Calculated properties

CO3Ra [Pnma] by r2SCAN -> C–O nearest-neighbor distance 1.29 Å, Ra–O nearest-neighbor distance 2.83 Å
C9H6FNO2 [P2_1/c] by r2SCAN+rVV10 -> closest C–C contact distance 1.38 Å